Formula  Case  Functional  Remark  Result
β-Si3N4(0001) with 6.0 NH2 and 6.0 NH per nm²  etch step (*N)2SiF2 + HCOOH(g) → (*N)SiF2(OCHO) + *NH (HCOOH breaking the Si-N back bond; once the site has reacted with 1 HF; the site also has a dative bond to *NH2), 1.50 nm² cell  RPBE//r2SCAN+rVV10  r2SCAN+rVV10 missed its lab check on barriers; other bonds change too  Ea,rev 4.25 eV
an N dangling bond (backed by three Ga) near the interface of Si3N4 on the polar faces of GaN  0.9 Å into the GaN from interface 2, the N face, (000-1), of GaN against Si3N4, total charge 0, reaction: N• + H2 → N-H + H  r2SCAN meta-GGA  one path at one site in one model; the released atom ends up bonded, not free; not checked against measurements  Ea,rev 1.08 eV
near-interfacial nitrogen vacancy in the SiO2/GaN(1-100) system  0.5 Å into the GaN from interface 1, total charge +1, reaction: the N vacancy + H2 → 2 H on its cations  r2SCAN meta-GGA  one path at one site in one model; not checked against measurements  Ea,rev 1.84 eV
OH-covered SiO2 (0001) surface (α-quartz model) with 9.7 silanediol-type hydroxyls per nm², counted as OH  etch step (*O)2Si(OH)2 + HI(g) → (*O)2SiI(OH) + H2O(g) (HI replacing OH), periodic surface cell, 1.44 nm² in area  r2SCAN+rVV10  this method missed its lab check on barriers; a higher saddle may lie on the way; the saddle covers only a later part of the step; the saddle covers only part of the step  reverse activation energy from the adsorbed products 0.72 eV
missing O atom near the interface of amorphous HfO2 with amorphous SiO2  0.6 Å into the amorphous HfO2 from interface 2, total charge +1, reaction: H in the O vacancy → the vacancy + H on a nearby anion  r2SCAN meta-GGA  one path at one site in one model; an end point may not be fully relaxed; the end is hardly a minimum; more than one step, with one saddle converged; the products have a lower arrangement; not checked against measurements  Ea,rev 0.00 eV
Si(001)-(2×1) with no spectator adsorbates around the reaction site  reaction AsH2* → AsH* + H* (decomposition of an adsorbed fragment; the group's H moves to a surface Si atom that is two bonds from its site, and its As atom bonds to a surface Si atom that is two bonds from its site) at the two atoms of one dimer (Si-AsH2 and Si-H), slab model with a 2.36 nm² lateral cell  rev-vdW-DF2//r2SCAN+rVV10  r2SCAN+rVV10 missed its lab check on barriers; a bare dimer is flat rather than buckled in some state; a spin crossing wasn't calculated; its electronic state is in doubt  Ea,rev 1.33 eV
hydrogen-terminated germanium (110) with one Ge-H bond per top-layer atom  etch step (*Ge)(*GeH)2GeH + HCl(g) → (*Ge)(*GeH)2GeCl + H2(g) (HCl replacing H), simulation box with 1.36 nm² in-plane area  rev-vdW-DF2//r2SCAN+rVV10  r2SCAN+rVV10 missed its lab check on barriers; a state may be no true minimum  reverse activation energy relative to the adsorbed products 1.83 eV
a Ga dangling bond (backed by two As and one O) near the interface of Al2O3 on cation-terminated In0.5Ga0.5As(001)  0.5 Å into the In0.5Ga0.5As from interface 2, the lower cation-terminated (001) face of In0.5Ga0.5As against Al2O3, total charge 0, reaction: Ga-H + H2O → Ga-OH + H2  r2SCAN meta-GGA  one path at one site in one model; an end point may not be fully relaxed; more than one step, with one saddle converged; the path dips below its end; the products have a lower arrangement; not checked against measurements  Ea,rev 0.44 eV